Al2Ni2Si2TaTi (space group Pmm2, no. 25) / SCAN+rVV10 (remark: doubtful: the cell and its end members may not have kept one structure) / excess enthalpy over a mechanical mixture of Pmm2 TiTaNi2Al4 and Pmm2 TiTaNi2Si4: 34.39 meV per atom